Ge₃SSe₄Sn₂ (Cm) by SCAN -> calculated bandgap 0.2 eV
CdB2HfO6 (R-3), at 6 GPa by HSE06 -> calculated bandgap 6.1 eV
orthorhombic InLaO₃, [010] axis strained uniaxially by +0.75% by HSE06@PBE -> calculated bandgap 4.0 eV
AlAuCl₄ (C2/m) by LDA -> calculated bandgap 1.3 eV